Calculated properties

1. ScBa2O4 (I4/mmm): OFR2 density of states within about 0.2 eV of the Fermi level 1.173 states/eV per atom